Compound  Space group  System  Theory  Refractive index at 589 nm (for photon energies below the direct gap)  Refractive-index anisotropy Δn at 589 nm (when below the direct energy gap)
K2ZnTe2  Ibam  gap: G0W0, wavelength: 589, thickness: 500  r2SCAN+rVV10 with independent particles and G0W0's gap, at 589 nm  2.20  0.117
Cs2Hg3I8  Cm  gap: HSE06, wavelength: 589, thickness: 500  r2SCAN with independent particles and HSE06's gap, at 589 nm  2.16  0.127